MoReSe₄ (space group Pmmn), atomically thin sheet, number of layers: 1 by HSE06+D3(BJ) → work function 4.49 eV
Ti₂Ir₆B (space group P4/mmm), neutral B vacancy (V_B), simulation box of 36 atoms by HSE03 → mean density of states in a window of roughly ±0.4 eV centred on EF 0.279 states/eV per atom
In8Te3Se3S2 (space group Pm), neutral In-on-Te antisite (site 2 of 3), 32-atom cell, from the pure elements by rVV10 → formation energy E_f 1.74 eV
PdCuZn2 (space group P4/mmm), neutral Cu-on-Zn antisite, 32-atom cell, from the pure elements by r2SCAN+rVV10 → formation energy E_f 0.32 eV
In₅Ga₂As₇ (space group R3m), neutral As vacancy (V_As) (site 3 of 7), simulation box of 42 atoms by TM (remark: doubtful: the moment doesn't fit the electron count, so bands are partly filled on this k-mesh) → net μ_spin per cell 0.555 μ_B, max. atomic spin moment ms 0.063 μ_B
CsNa2H2F (space group Immm) by r²SCAN → conduction-band effective mass 0.52 m_e
V4CrCo (space group P4/mmm), (110) surface, 4.1 Å film by LDA → work function 4.82 eV
In₅P₂As₂Sb (space group Cm), Sn atom occupying an In lattice site (Sn_In) (next to 2 As and 2 P), substitution level 1/15 by r2SCAN+SOC (remark: doubtful: it includes the strain energy of another functional's geometry) → substitution energy 1.32 eV
VCo₂NiSi₅ (space group P3m1), (112̄0) slab, t_film = 3.8 Å by HSE06 (remark: doubtful: it includes the strain energy of another functional's geometry) → E_surf 2.06 J/m2
Sc₃SiSe₂ (space group C2/c), (010) slab, t_film = 5.7 Å by TM → mean density of states in a window of roughly ±0.2 eV centred on EF 0.585 states/eV per atom
CrNi₅ (space group P4/mmm), (110) slab, t_film = 5.2 Å by PBEsol (remark: doubtful) → average distance from each atom to its closest neighbor 2.411 Å, slab thickness between the outermost nuclei 3.403 Å, shortest interatomic distance 2.402 Å
EuIr₂Si₂ (space group I4/mmm) by PBEsol+U → net magnetic moment μ 1.41 Bohr magnetons per atom
Au2In (space group I4/mcm), (101) surface, 11.4 Å film by r²SCAN → mean density of states in a window of roughly ±0.2 eV centred on EF 0.360 states/eV per atom
Hf₃AlN₂ (space group P6₃/mmc), Zn atom occupying an Al lattice site (Zn_Al), substitution level 1/8 by r²SCAN → mean density of states in a window of roughly ±0.4 eV centred on EF 0.374 states/eV per atom
NaLi2LaBi2 (space group C2/m), K substituting for Na, 1 in 4 by HISS → calculated largest spacing between adjacent energy levels near the Fermi level 0.623 eV, calculated energy separation between the highest filled and lowest empty states 0.623 eV
V₃AgS₆ (space group R3̄), (112̄0) slab, t_film = 10.9 Å by r²SCAN (remark: doubtful: the cells may differ in a second way, such as a distortion that only some of them made, so their differences needn't come from the stated change) → mean density of states in a window of roughly ±0.2 eV centred on EF 0.470 states/eV per atom